{"formula": "Li2SrSiO4 (lithium strontium orthosilicate)", "sg": "P3_121", "xc": "r²SCAN, for one domain at 0 K", "abs(d_33) [pC/N]": 0.0}
{"formula": "SrBr2 (strontium bromide)", "sg": "Pmn2_1", "xc": "r²SCAN, for one domain at 0 K", "abs(d_33) [pC/N]": 1.0}
{"formula": "NaLiI2", "sg": "Pmn2_1", "xc": "r²SCAN, for one domain at 0 K", "abs(d_33) [pC/N]": 65.3}
{"formula": "Li2GeI4", "sg": "Fmm2", "xc": "r²SCAN, for one domain at 0 K", "abs(d_33) [pC/N]": 12.7}
{"formula": "KLi2NbS4", "sg": "I-42m", "xc": "r²SCAN, for one domain at 0 K", "abs(d_33) [pC/N]": 0.0}
{"formula": "NaHoTi2O6", "sg": "Pmn2_1", "xc": "PBEsol, for one domain at 0 K", "abs(d_33) [pC/N]": 6.4}
{"formula": "Li2SrGeO4", "sg": "I-42m", "xc": "r²SCAN, for one domain at 0 K", "abs(d_33) [pC/N]": 0.0}
{"formula": "KLi2Br3", "sg": "Cmc21", "xc": "r²SCAN, for one domain at 0 K", "abs(d_33) [pC/N]": 22.7}